DFT results

## tetragonal MnFe3Si8 [P4/mmm]
DFT (r2SCAN) results
bulk modulus: 191 GPa